DFT results

Na<sub>6</sub>AsPS<sub>8</sub> (space group P-4, No. 81) by DFT-PBEsol (remark: doubtful: the cell and its end members may not have kept one structure) → Na<sub>3</sub>PS<sub>4</sub>–Na<sub>3</sub>AsS<sub>4</sub> mixing energy (P-421c endmembers as reference) 0.618 meV per atom